First-principles data

According to r2SCAN+rVV10, the reaction C8H17S* + H2 → OctSH + H* at a full inhibitor layer of 1-octanethiol (bound by OctSH → C8H17S* + ½ H2; 5.6 per nm²) on clean (100) surface of TiN (simulation cell cross-section 1.78 nm²) has a Bader charge of the reacting S atom at the transition state of -0.35 e. According to r2SCAN+rVV10, the reaction [C4H9S]* + Ru(tmm)(CO)3 → [C4H9S]Ru(tmm)(CO)2* + CO (Ru(tmm)(CO)3 = tricarbonyl(trimethylenemethane)ruthenium) at a full inhibitor layer of butanethiol (bound by BuSH → C4H9S* + H*; 0.8 per nm²) on bare amorphous HfO2 (1.19 nm² cell) (remark: an unconfirmed saddle; one patch of a glass that a learned potential made) has a Bader charge of the reacting S atom at the transition state of -0.56 e, a Bader charge of the reacting Ru atom at the transition state of 0.89 e and a Bader charge of the reacting C atom at the transition state of 1.13 e. At the r2SCAN+rVV10 level, the reaction C2H5S* → C2H4 + SH* at a full inhibitor layer of diethyl disulfide (bound by Et2S2 → 2 C2H5S*; 2.5 per nm²) on clean Ru(0001) surface (simulation cell cross-section 1.57 nm²) (remark: the saddle may be that of another motion) shows a Bader charge of the reacting S atom at the transition state of -0.58 e and a Bader charge of the reacting H atom at the transition state of 0.16 e. According to r2SCAN+rVV10, the reaction [C2H4S2]H* + Hf(NMe2)4 → [C2H4S2]Hf(NMe2)3* + HNMe2 (Hf(NMe2)4 = tetrakis(dimethylamido)hafnium) at a full inhibitor layer of 1,2-ethanedithiol (bound by ethanedithiol + NH2* → C2H5S2* + NH3; 3.4 per nm²), less one molecule per cell, on amorphous Si3N4 with 4.3 NH2 and 4.3 NH per nm² (1.16 nm² cell) (remark: one patch of a glass that a learned potential made; the reference layer relaxed to a lower form; the slab has a lower form) has a Bader charge of the reacting S atom at the transition state of -0.39 e, a Bader charge of the reacting H atom at the transition state of 0.23 e, a Bader charge of the reacting Hf atom at the transition state of 2.43 e and a Bader charge of the reacting N atom at the transition state of -1.23 e.